First-principles data

r²SCAN gives the clean, flat bcc Mo(210) surface (primitive surface cell) (remark: not checked against measurements) a fraction of electrons reflected into a different band of 0.41.
r²SCAN predicts that bare CsCl-type RuAl(110) with an atomically flat surface (primitive surface cell) (remark: not checked against measurements) has a fraction of electrons reflected into a different band of 0.29.
r²SCAN gives fcc Ir(311) with a flat, clean surface (primitive surface cell) (remark: not checked against measurements) a fraction of electrons reflected into a different band of 0.37.
r²SCAN predicts that Al-terminated Cmmm Al2Ti(001) with a flat, clean surface (primitive surface cell, with the a axis shorter than b) (remark: not checked against measurements) has a fraction of electrons reflected into a different band of 0.07.
r²SCAN gives atomically flat, clean C40 NbSi₂ (101̄1) surface with Si termination (cut with its top layer 0.67 Å above the next (Si) layer, primitive surface cell) (remark: not checked against measurements) a fraction of electrons reflected into a different band of 0.18.
r²SCAN gives fcc Rh(511) with a flat, clean surface (primitive surface cell) (remark: not checked against measurements) a fraction of electrons reflected into a different band of 0.39.
r²SCAN gives Co/Si-terminated B20 CoSi(210) with a flat, clean surface (cut with its top layer 0.18 Å above the next (Co/Si) layer, termination variant 1, primitive surface cell) (remark: not checked against measurements; leaves out conduction by topological surface states; a lower electronic state was found but not used) a fraction of electrons reflected into a different band of 0.33.
r²SCAN gives O-terminated fcc Cu(110) (ordered 1×1 adlayer, θ = 1 ML) (primitive surface cell) (remark: not checked against measurements; the layer's order was imposed; the layer has no moiré or disorder to scatter from) a fraction of electrons reflected into a different band of 0.00.
r²SCAN gives Si-terminated C54 TiSi2(111) with a flat, clean surface (cut with its top layer 0.28 Å above the next (Si) layer, primitive surface cell, with a the shortest axis and c the longest) (remark: not checked against measurements) a fraction of electrons reflected into a different band of 0.44.
r²SCAN gives D513 Cu2Al3(11-20) with a flat, clean surface (primitive surface cell) (remark: not checked against measurements) a fraction of electrons reflected into a different band of 0.06.
r²SCAN predicts that Al-terminated L12 Al3Sc(100) with a flat, clean surface (primitive surface cell) (remark: not checked against measurements) has a fraction of electrons reflected into a different band of 0.04.
r²SCAN gives Si-terminated PtSi(100) surface, MnP structure type, atomically flat and clean (cut with its top layer 0.96 Å above the next (Pt) layer, primitive surface cell) (remark: not checked against measurements) a fraction of electrons reflected into a different band of 0.12.
r²SCAN predicts that Si-terminated C11b-WSi₂(101) surface, atomically flat and clean (cut with its top layer 0.99 Å above the next (W) layer, primitive surface cell) (remark: not checked against measurements) has a fraction of electrons reflected into a different band of 0.04.
r²SCAN gives Cu-terminated θ-CuAl2(211) with a flat, clean surface (cut with its top layer 0.21 Å above the next (Al) layer, primitive surface cell) (remark: not checked against measurements) a fraction of electrons reflected into a different band of 0.37.
r²SCAN gives Si-terminated fluorite NiSi2(111) with an ordered adlayer of one H atom per primitive surface cell (cut with its top layer 0.78 Å above the next (Ni) layer, primitive surface cell) (remark: not checked against measurements; the layer's order was imposed; the layer has no moiré or disorder to scatter from) a fraction of electrons reflected into a different band of 0.23.
r²SCAN predicts that Al-terminated C15 Al2Ca(100) with a flat, clean surface (primitive surface cell) (remark: not checked against measurements) has a fraction of electrons reflected into a different band of 0.36.